[DFT (r2SCAN)] wurtzite GaN, Ga-B pair (Ga_i–B_Ga), charge 0, Cs symmetry, local vibrational mode: the highest of 4, mainly a stretch of N-B: fractional contribution of the defect's boron atom to the kinetic energy of the mode = 0.58, mode kinetic energy fraction on N at 1.32 Å from the defect's B = 0.42, angle of the mode eigenvector to the crystallographic c axis at the defect's boron atom = 45 °
[DFT (r2SCAN)] 4H-SiC (space group P63mc), Sc on Si's site next to interstitial F, 4H polytype, charge -2, Cs symmetry, local vibrational mode: the 2nd highest of 4, mostly of atoms other than the defect's F: mode KE fraction on one C at 2.24 Å from defect F (higher of 2 values) = 0.59, fraction of the mode's kinetic energy on a C atom 2.24 Å from the defect's F atom (smaller fraction of 2 such atoms) = 0.21, normalised kinetic energy distribution (KED) weight of the Si atom contributing more to the mode out of 2 nearby = 0.07, fractional contribution of the defect's fluorine atom to the kinetic energy of the mode = 0.03, fraction of the mode's kinetic energy on a nearby Si atom (smaller contribution of 2 such atoms) = 0.03
[DFT (r2SCAN)] cubic InP (space group F-43m, No. 216), C-C pair (C_P–C_P), charge +2, Cs symmetry, local vibrational mode: the 4th highest of 5, in a phonon gap: kinetic energy distribution (KED) fraction for one of the two C atoms in the defect = 0.46, E_kin(atom)/E_kin(mode) for the other of the two C atoms in the defect = 0.41, angle between ⟨110⟩ and the displacement of one of the two C atoms in the defect = 0 °